First-principles data

Ir7Ni (space group Fm-3m) was studied in PBEsol+DMFT, where its maximum dynamically screened moment of a d shell in the paramagnetic state equals 0.321 μ_B, its max. instantaneous d moment equals 1.036 μ_B and its quasi-particle mass in units of the bare band mass equals 1.191.
Within PBEsol+DMFT, SrLaVO₄ (space group Cmcm) is found to have a maximum dynamically screened moment of a d shell in the paramagnetic state of 1.826 μ_B and a max. instantaneous d moment of 2.117 μ_B.
W₂VS₃Se₃ (space group Cm) was studied in PBEsol+DMFT, where its maximum dynamically screened moment of a d shell in the paramagnetic state equals 0.364 μ_B, its max. instantaneous d moment equals 1.823 μ_B and its quasi-particle mass in units of the bare band mass equals 1.242.
IrCoAl₂ (space group P4/mmm) (+3% equibiaxial strain in (001), other strain components zero) was studied in PBEsol+DMFT, where its maximum dynamically screened moment of a d shell in the paramagnetic state equals 0.267 μ_B, its max. instantaneous d moment equals 1.374 μ_B and its quasi-particle mass in units of the bare band mass equals 1.553.
Within PBEsol+DMFT, Co₄Cu₃ (space group I4/mmm) (ε_[100] = -1%, uniaxial) is found to have a maximum dynamically screened moment of a d shell in the paramagnetic state of 0.835 μ_B, a max. instantaneous d moment of 1.610 μ_B and a quasi-particle mass in units of the bare band mass of 2.367.
Within PBEsol+DMFT, ReFe (space group Pmma) (cell parameters taken from MnFe) is found to have a maximum dynamically screened moment of a d shell in the paramagnetic state of 0.135 μ_B, a max. instantaneous d moment of 1.656 μ_B and a quasi-particle mass in units of the bare band mass of 1.195.
Pt₃Ni (space group P4/mmm) (ε_[001] = +0.8%, uniaxial) was studied in PBEsol+DMFT, where its maximum dynamically screened moment of a d shell in the paramagnetic state equals 0.346 μ_B, its max. instantaneous d moment equals 1.065 μ_B and its quasi-particle mass in units of the bare band mass equals 1.313.
Within PBEsol+DMFT, Ag₂MnCl₄ (space group I-4) is found to have a maximum dynamically screened moment of a d shell in the paramagnetic state of 4.861 μ_B and a max. instantaneous d moment of 4.875 μ_B.
Within PBEsol+DMFT, K2MoOCl5 (space group I4mm) (-3% uniaxial strain along [100], other dimensions held) is found to have a maximum dynamically screened moment of a d shell in the paramagnetic state of 0.927 μ_B and a max. instantaneous d moment of 1.738 μ_B.
Within PBEsol+DMFT, MnAgIn₂Te₄ (space group I-42m) (+3% equibiaxial strain in (001), other strain components zero) is found to have a maximum dynamically screened moment of a d shell in the paramagnetic state of 4.086 μ_B and a max. instantaneous d moment of 4.147 μ_B.
Cr₃PtAu₄ (space group P2/m) was studied in PBEsol+DMFT, where its maximum dynamically screened moment of a d shell in the paramagnetic state equals 4.333 μ_B and its max. instantaneous d moment equals 4.417 μ_B.
NbMoO₅ (space group P4/nmm) was studied in PBEsol+DMFT, where its maximum dynamically screened moment of a d shell in the paramagnetic state equals 0.359 μ_B, its max. instantaneous d moment equals 1.591 μ_B and its quasi-particle mass in units of the bare band mass equals 1.308.
Within PBEsol+DMFT, Mn₃Fe₂Pd (space group P3m1) (remark: not the ground state) is found to have a maximum dynamically screened moment of a d shell in the paramagnetic state of 3.680 μ_B and a max. instantaneous d moment of 3.804 μ_B.
Ca₃MnBi₂O₉ (space group P-3m1) was studied in PBEsol+DMFT, where its maximum dynamically screened moment of a d shell in the paramagnetic state equals 3.222 μ_B and its max. instantaneous d moment equals 3.411 μ_B.
Within PBEsol+DMFT, MnCo7 (space group Fm-3m) (at 3 GPa) is found to have a maximum dynamically screened moment of a d shell in the paramagnetic state of 2.060 μ_B and a max. instantaneous d moment of 2.744 μ_B.
Pd₃Ni₇ (space group C2/m) was studied in PBEsol+DMFT, where its maximum dynamically screened moment of a d shell in the paramagnetic state equals 0.472 μ_B, its max. instantaneous d moment equals 1.047 μ_B and its quasi-particle mass in units of the bare band mass equals 2.684.